First-principles data

We ran PBEsol on TlHfS2Cl (space group P21/m) (-1.5% uniaxial strain along [010]) and found that its lowest optical phonon at the zone centre (negative if imaginary) is 26.62 cm⁻¹. We ran r2SCAN on SrAl2S4 (space group Cccm) and found that its density is 2.702 g/cm³, its mean distance to the nearest neighbour is 2.376 Å, its lattice constant a is 5.937 Å, its lattice constant b is 10.55 Å, its lattice constant c is 10.59 Å and its mean distance from the S site to its 2 nearest neighbours is 2.263 Å. When Zr2Pd2Ag2InAl (space group P-4m2) is calculated with LDA, the density of states within about 0.2 eV of the Fermi level is 0.428 states/eV per atom. When aluminum phosphide (space group P4_2/mnm) is calculated with r2SCAN, the density is 2.247 g/cm³, the mean distance to the nearest neighbour is 2.352 Å, the lattice constant a is 6.634 Å, the lattice constant c is 3.894 Å and the mean distance from the P site to its 4 nearest neighbours is 2.369 Å. Experiment gives AlP (cubic, F-43m) a density of 2.4 g/cm³ (300 K).